Simulation summary

As₂CrRh in Pmc2₁
functional: DFT (r2SCAN)
N(EF): 0.38 per eV per atom